Simulation summary

Calculations on Ra3BaCo4O12 (Imm2) with r2SCAN+U (remark: the magnetic order is undecided) yield a net magnetic moment μ of 0.00 μB per atom.

Calculations on KAsO3 (Pbcn) with r²SCAN yield a computed E_g of 4.13 eV.

Calculations on Bi2GeTeO8 (P-1) (gap: HSE06, wavelength: 589, thickness: 500) with an independent-particle absorption spectrum (r2SCAN, shifted to HSE06's gap) yield a computed energy of the absorption threshold above the fundamental gap of 0.32 eV, a difference in optical absorption threshold between polarizations of 0.39 eV, an α(589 nm) of 0.00 per μm, a photovoltaic efficiency limit for an absorber thickness of 500 nm of 0.0 %, a refractive index at 589 nm of 2.25 and a Δn(589 nm) of 0.082.

With r2SCAN+rVV10, we obtain for Na2BaSnS4 (#121) a volume of 26.1 Å3/atom.

With PBE, we obtain for La2OsI2 (#166) a net magnetic moment μ of 0.00 μB per atom.

With r2SCAN+U, we obtain for Fe2P2O7 (#14) a net magnetic moment μ of 0.00 μB per atom.

Calculations on Gd2Zn6Ge3 (P-62m) with PBE yield a shear modulus of elasticity of 48.2 GPa and a Young modulus of 119 GPa.

With r2SCAN+U, we obtain for Na2FeAuF6 (#139) a maximum atomic magnetic moment μ_max of 4.01 μB, a magnetization of 0.00 T and an energetic preference for ferromagnetism over the lowest-lying alternative ordering of -22 meV per magnetic atom.